Simulation summary

Task: estimate the r2SCAN+rVV10//rev-vdW-DF2 result for the reaction ZrHCpCl2* → ZrCpCl2* + H* on Al-terminated D023-ZrAl3(110) (remark: this method puts whole depositions too far uphill).
Answer: ΔEr (each adsorbed species calculated separately) 0.20 eV

Task: estimate the RPBE//rev-vdW-DF2 result for the reaction Al(N(CH3)2)(Cp)* → Al(Cp)* + N(CH3)2* on Al/Cu-terminated η2-CuAl(001) (axes b < c < a) (remark: this method puts whole depositions too far uphill).
Answer: ΔEr (each adsorbed species calculated separately) 0.16 eV

Task: estimate the r2SCAN+rVV10//rev-vdW-DF2 result for the reaction CH3NC* → CH3N* + C* on Sc/Si-terminated ScSi(010) (axes c < a < b) (remark: not checked against measurements).
Answer: ΔEr (each adsorbed species calculated separately) 0.59 eV

Q: What does rev-vdW-DF2 on r2SCAN+rVV10 geometries give for the reaction Si-O + H2 → Si-H + H-O of one molecule with one Si-O bond in bond-switch-generated a-SiO₂ of normal density (at one 1.64 Å bond picked for a low product, with the attacked Si bonded to 4 O, and the leaving O to 2 Si at an angle of 143° to the bond) (remark: the same calculation in r2SCAN+rVV10 missed its lab check on reaction energies; the glass is a bond-switching model)?
A: The ΔE_rxn (vs. free molecule + empty glass, negative = favourable) is 0.32 eV.

Task: estimate the RPBE//rev-vdW-DF2 result for the decomposition of adsorbed MoO₂ to adsorbed MoO and adsorbed O on silicon-terminated Mo₃Si(110) with 14.8 preadsorbed silicon atoms per square nanometer (1.35 nm² cell) (remark: this method puts whole depositions too far uphill; the surface itself rearranges; a ligand has nearly left the adsorbed molecule; an adsorbed state may be short-lived; the layer has a lower arrangement that the search missed).
Answer: ΔEr (each adsorbed species calculated separately) -1.09 eV

Task: estimate the rev-vdW-DF2 result for the MoCl₅ + SiCl₃ → MoCl₄ + SiCl₄ reaction with all species adsorbed on Si-terminated Mo₅Si₃(110) (remark: this method puts whole depositions too far uphill; a bond is so stretched that an adsorbate may be little more than its pieces).
Answer: ΔEr (each adsorbed species calculated separately) 0.49 eV

Task: estimate the RPBE//rev-vdW-DF2 result for the reaction Rh(hfac)(CO)2* + O* → Rh(CF3C(O)CC(CF3)O)(CO)2* + OH* on Rh(100) (hfac: hexafluoroacetylacetonate) (remark: this method puts whole depositions too far uphill).
Answer: ΔEr (each adsorbed species calculated separately) 0.11 eV

Q: What does rev-vdW-DF2 on r2SCAN+rVV10 geometries give for the reaction Si-C + HCl → Si-Cl + H-C of one molecule with one Si-C bond in hydrogenated amorphous silicon carbide (SiC:H) with 42% H (modelled as Si40C44H60) (at one 1.92 Å bond picked as typical, with the attacked Si bonded to 4 C, and the leaving C to 2 H and 2 Si at angles of 103°, 109° and 120° to the bond) (remark: the same calculation in r2SCAN+rVV10 missed its lab check on reaction energies; the glass is a bond-switching model)?
A: The ΔE_rxn (vs. free molecule + empty glass, negative = favourable) is 1.68 eV.

Task: estimate the HSE06-D3(BJ)//r2SCAN+rVV10 with a ωB97M-V cluster correction result for the etch step (*Si)(*SiH)2SiH + F(g) → (*Si)(*SiH)2Si• + HF(g) (F• taking H) on Si(110) surface with each topmost Si atom bonded to one H atom (1.25 nm² cell) (remark: not checked against measurements).
Answer: reaction energy from separated reactants to separated products -2.41 eV, reaction energy from separated reactants to adsorbed products -2.53 eV and desorption energy of the gas-phase product 0.12 eV

Q: What does r2SCAN+rVV10//rev-vdW-DF2 give for decomposition of adsorbed CH₃C(C)CH to adsorbed CH₃CCH and adsorbed atomic carbon on Al/Ru-terminated RuAl(110) (remark: not checked against measurements; the slab's lower magnetic state isn't used)?
A: The ΔEr (each adsorbed species calculated separately) is -0.73 eV.

Task: estimate the HSE06-D3(BJ)//r2SCAN+rVV10 result for the reaction SiH2CH3* → SiH(CH3)* + H* (decomposition of an adsorbed fragment; the group's H moves to a surface Ge atom that is two bonds from its site, and its Si atom bonds to a surface Ge atom that is two bonds from its site) at the two atoms of one dimer (Ge-SiH2CH3 and Ge-H) on otherwise clean Ge(001)-2×1 (2.56 nm² cell) (remark: not checked against measurements).
Answer: reaction energy ΔE 0.21 eV and reaction energy into the product at the optimal site identified -0.17 eV

Q: What does rev-vdW-DF2 give for dissociation of adsorbed NiHCl into NiCl* and H* on Al-terminated Ni₂Al₃(101̄1) (remark: this method puts whole depositions too far uphill)?
A: The ΔEr (each adsorbed species calculated separately) is -0.03 eV.

Q: What does RPBE//rev-vdW-DF2 give for the reaction Al(N(CH3)2)I2* → AlI2* + N(CH3)2* on Al/Cu-terminated θ-CuAl2(101) (remark: this method puts whole depositions too far uphill)?
A: The ΔEr (each adsorbed species calculated separately) is 0.21 eV.

Q: What does r2SCAN+rVV10//rev-vdW-DF2 give for the reaction SiH₂Cl₂* → SiHCl₂* + H* on Si-terminated NiSi₂(111) precovered with 1.7 PF₃ per nm² (1.15 nm² cell) (remark: not checked against measurements; an adsorbed state may be short-lived)?
A: The ΔEr (each adsorbed species calculated separately) is -1.10 eV.

Q: What does r2SCAN+rVV10//rev-vdW-DF2 give for the reaction CCCH2CHC(O)O* → CCCH2CC(O)O* + H* on Ir(100) (remark: not checked against measurements)?
A: The ΔEr (each adsorbed species calculated separately) is -0.23 eV.

Q: What does RPBE//rev-vdW-DF2 give for Ni(tmeda)Cl₂* + AlH₃* → Ni(tmeda)Cl* + AlH₃Cl* on Al-terminated NiAl(100) (tmeda: tetramethylethylenediamine) (remark: this method puts whole depositions too far uphill)?
A: The ΔEr (each adsorbed species calculated separately) is -0.46 eV.

Q: What does rev-vdW-DF2 give for Mo(HBr)(NH₂)Br_ads → Mo(NH₂)Br_ads + HBr_ads on Mo₂N(001) (β phase, Mo/N surface termination) (remark: this method puts whole depositions too far uphill; the program warned about an electronic state)?
A: The ΔEr (each adsorbed species calculated separately) is -0.06 eV.

Task: estimate the r2SCAN+rVV10//rev-vdW-DF2 result for CH₃CH₂OH* → CH₃CHOH* + H* on Ru(0001) at a MeCp precoverage of 1.9 nm⁻² (1.59 nm² cell) (remark: not checked against measurements).
Answer: ΔEr (each adsorbed species calculated separately) -0.29 eV

Task: estimate the r2SCAN+rVV10 result for the reaction Si-O + HBr → Si-Br + H-O of one molecule with one Si-O bond in fluorine-doped silicate glass (SiOF) with 7 at% F (Si₃₆F₈O₆₈ supercell) (mean over 3 typical bonds) (remark: this method missed its lab check on reaction energies; the glass is a bond-switching model; at some sites the attacked bond doesn't fully break).
Answer: ΔE_rxn (vs. free molecule + empty glass, negative = favourable) 1.11 eV

Task: estimate the rev-vdW-DF2//r2SCAN+rVV10 result for the reaction O2 → O* + O* (dissociative adsorption) on uncovered Ta(110) surface (1.23 nm² cell) (remark: not checked against measurements).
Answer: product energy referenced to the separated reactants -10.13 eV

Task: estimate the rev-vdW-DF2 result for the reaction Cu(hfac)(cod)* + O* → Cu(cyclo[CH2CH2CHCHCH2CHCHCH])(hfac)* + OH* on Cu(111) (cod: 1,5-cyclooctadiene, hfac: hexafluoroacetylacetonate) (remark: this method puts whole depositions too far uphill).
Answer: ΔEr (each adsorbed species calculated separately) -0.13 eV

Task: estimate the RPBE//rev-vdW-DF2 result for the reaction Si2H6* → 2 SiH3* on Ni/Si-terminated NiSi(111) precovered with 0.6 iPr-dad per nm² (1.54 nm² cell, iPr-dad: 1,4-diisopropyl-1,4-diazabutadiene) (remark: not checked against measurements; an adsorbed state may be short-lived).
Answer: ΔEr (each adsorbed species calculated separately) -1.62 eV

Task: estimate the PBE0-D3(BJ) on r2SCAN+rVV10 geometries result for the reaction Si-O + H2S → Si-SH + H-O of one molecule with one Si-O bond in amorphous SiO₂ network averaging 1/6 OH group per Si atom (model stoichiometry Si₃₆O₇₅H₆) (lowest found in a search over such bonds) (remark: the same calculation in r2SCAN+rVV10 missed its lab check on reaction energies; the glass is a bond-switching model).
Answer: ΔE_rxn (vs. free molecule + empty glass, negative = favourable) 0.10 eV

Q: What does optB88-vdW//rev-vdW-DF2 give for the dissociation step *Hf(NH₃)I₄ → *HfI₄ + *NH₃ on the (100) facet of HfN terminated by both Hf and N (remark: this method puts whole depositions too far uphill)?
A: The ΔEr (each adsorbed species calculated separately) is -0.07 eV.

Task: estimate the optB88-vdW//rev-vdW-DF2 result for the reaction MoCp(CO)2(NO)* + H* → Mo(CO)2(NO)* + CpH* on Mo(111) (remark: this method puts whole depositions too far uphill; an adsorbate's ring lies on the surface, and has nearly left its metal).
Answer: ΔEr (each adsorbed species calculated separately) 0.50 eV

Q: What does r2SCAN+rVV10 give for the etch step (*N)2SiF2 + HF(g) + HF(g) → (*N)SiF3 + *NH + HF(g) (HF breaking the Si-N back bond, with a second HF as the proton's relay; once the site has reacted with 1 HF; the site also has a dative bond to *NH2) on β-Si₃N₄(0001) with 6.0 × 10^14 cm⁻² NH₂ and 6.0 × 10^14 cm⁻² NH (1.50 nm² cell) (remark: not checked against measurements)?
A: The reaction energy from the separated reactants to the separated products is -0.74 eV and the reaction energy from the separated reactants to the adsorbed products, before desorption is -1.29 eV.

Task: estimate the HSE06-D3(BJ)//r2SCAN+rVV10 result for the ligand transfer O* + POCl3 → O-POCl2* + Cl*, which hands Cl to a top Mg atom (originally bonded to 5 O) on bare MgO(100) (1.41 nm² cell) (remark: not checked against measurements).
Answer: energy of reaction, separated reactants to product -2.10 eV

Q: What does r2SCAN+rVV10 give for the reaction F* + H* → HF(g) (recombinative desorption) at the two atoms of one dimer (Ge-F and Sn-H) on Ge(001)-(2×1) with no spectator adsorbates around the reaction site (2.56 nm² cell) (remark: not checked against measurements)?
A: The reaction energy to the separated products is 1.23 eV, the ΔE_rxn (adsorbed products, before desorption) is 0.99 eV and the E_des of the gaseous product is 0.24 eV.

Q: What does r2SCAN+rVV10 give for the reaction Si-O + HCl → Si-Cl + H-O of one molecule with one Si-O bond in borosilicate glass with an atomic ratio B:Si = 4:15 (modeled as Si₃₀B₈O₇₂) (lowest found in a search over such bonds) (remark: this method missed its lab check on reaction energies; the glass is a bond-switching model)?
A: The ΔE_rxn (vs. free molecule + empty glass, negative = favourable) is -0.38 eV.

Task: estimate the r2SCAN+rVV10 result for the reaction Mg-O + NH3 → Mg-NH2 + H-O of one molecule with one Mg-O bond in MgSiO₃ glass (mean over 3 typical bonds) (remark: this method missed its lab check on reaction energies; a learned potential made the glass; the search is unsure in glasses with a metal; at some sites the attacked bond doesn't fully break).
Answer: ΔE_rxn (vs. free molecule + empty glass, negative = favourable) 1.56 eV

Q: What does r2SCAN+rVV10//rev-vdW-DF2 give for the reaction SiH2Cl2* → SiHCl2* + H* on Co/Si-terminated CoSi(100) precovered with 2.6 acac per nm² (1.56 nm² cell, acac: acetylacetonate) (remark: not checked against measurements; it may split as it lands; the slab's lower magnetic state isn't used)?
A: The ΔEr (each adsorbed species calculated separately) is -0.84 eV.

Q: What does rev-vdW-DF2 on r2SCAN+rVV10 geometries give for the reaction Zr-O + NH3 → Zr-NH2 + H-O of one molecule with one Zr-O bond in amorphous Zr2Al2O7 (mean over 3 typical bonds) (remark: the same calculation in r2SCAN+rVV10 missed its lab check on reaction energies; a learned potential made the glass; the search is unsure in glasses with a metal; at some sites the attacked bond doesn't fully break; at some sites it includes a lasting rearrangement of the glass)?
A: The ΔE_rxn (vs. free molecule + empty glass, negative = favourable) is 2.53 eV.